Within MACE-MPA-0 (machine-learned potential), ordered Hf0.25Zr0.75Si (No. 6) is found to have a volume of 17 A^3/atom.
Within PBE, the (0 1 0) face of ordered Si0.75Ge0.25 (No. 9) (6.7 Å film, hydrogen-capped) is found to have an ionization energy of 4.3 eV.
A neutral Zr vacancy in ZrNCl (R-3m) (24-atom cell, from the pure elements) was studied in SCAN (remark: doubtful: it includes the strain energy of another functional's geometry), where its defect formation energy equals 12.4 eV.
A sheet of 4H-NbSe2 (2 layers) was studied in PBE+D3(BJ), where its mean nearest-neighbour distance equals 2.592 angstrom, its out-of-plane distance between the outermost atoms equals 9.499 angstrom and its avg. interlayer spacing equals 6.124 angstrom.
Within LDA, a (001) film of Ti2Ag (about 12 Å thick) is found to have a WF of 4.3 eV.
Within PBEsol, the (010) surface of TiTaAl4 (Amm2) (5.8 Å film) is found to have a WF of 4.4 eV.
The (11-20) face of InAlPSb (No. 160) (10.7 Å film) was studied in revTPSS, where its conduction band minimum below the vacuum level equals 4.2 eV.
Within PBEsol, a C_N center in a sheet of BN (1 in 16) is found to have a conduction band minimum below the vacuum level of 5.0 eV.